Formula	Case	Method	Remark	ΔE$_{elec}$ of reaction [eV]	Reaction free energy at 200 °C with each gas at 1 bar [eV]	Reaction free energy at 300 °C with each gas at 1 bar [eV]	Reaction free energy at 400 °C with each gas at 1 bar [eV]
reaction Rh(EtCp)(chd)(g) + 13 (CH3)2NNH2(g) → Rh(s) + 13 CH3NCH2(g) + 13 HCN(g) + 43/2 H2(g)	chd: 1,3-cyclohexadiene	optB88-vdW//rev-vdW-DF2	this method missed its lab check, putting depositions too far uphill	22.27	-7.43	-12.31	-17.26
reaction WO2Cl2(g) + 5/2 Si2H6(g) → WSi2(s) + SiCl2(g) + 2 SiO(g) + 15/2 H2(g)	-	rev-vdW-DF2	this method missed its lab check, putting depositions too far uphill	1.57	-2.58	-3.36	-4.15
reaction Ru(CH2CHCHCH2)(PhEt)(g) + 5 H2(g) → Ru(s) + PhEt(g) + 4 CH4(g)	PhEt: ethylbenzene	optB88-vdW//rev-vdW-DF2	this method missed its lab check, putting depositions too far uphill	-5.61	-4.68	-4.64	-4.58
the reaction CoH(PF3)4(g) + AlH(CH3)2(g) → CoAl(s) + 4 PF3(g) + 2 CH4(g)	-	r2SCAN+rVV10//rev-vdW-DF2	this method missed its lab check, putting depositions too far uphill	-0.18	-2.86	-3.39	-3.91
reaction NbF$_{5}$(g) + 13/2 SiH$_{3}$Cl(g) → NbSi$_{2}$(s) + 5/4 SiF$_{4}$(g) + 13/4 SiH$_{2}$Cl$_{2}$(g) + 13/2 H$_{2}$(g)	-	r2SCAN+rVV10//rev-vdW-DF2	this method missed its lab check, putting depositions too far uphill	-4.24	-5.76	-6.05	-6.34
reaction 2 Al(CH3CH(CH2)CH3)3(g) + 1/2 [RhCl(CO)2]2(g) → RhAl(s) + Al(CH3CH(CH2)CH3)2Cl(g) + 4 CH3C(CH2)CH3(g) + 2 CO(g) + 2 H2(g)	-	optB88-vdW//rev-vdW-DF2	this method missed its lab check, putting depositions too far uphill	1.17	-4.05	-4.99	-5.93
the reaction Pt(acac)2(g) + SiH4(g) → PtSi(s) + 2 CH3C(O)CHCCH2(g) + H2(g) + 2 H2O(g)	acac: acetylacetonate	optB88-vdW//rev-vdW-DF2	this method missed its lab check, putting depositions too far uphill	1.03	-1.60	-2.11	-2.63
the reaction 1/4 TiSi2(s) + SiH3Cl(g) → 3/2 Si(s) + 1/4 TiCl4(g) + 3/2 H2(g)	-	RPBE//rev-vdW-DF2	this method missed its lab check, putting depositions too far uphill	-0.10	-0.44	-0.50	-0.57